DFT results

According to RPBE against the same mixture relaxed again, Al₂₄OsRe₂₃Si₂₄ (Amm2, no. 38) (compare: mixture) has an energy in RPBE above the mixture of its competing phases of 50 meV per atom.
According to RPBE against the same mixture relaxed again, Al₃₁As₃₁CuI (R3m, no. 160) (compare: mixture) has an energy in RPBE above the mixture of its competing phases of 27 meV per atom.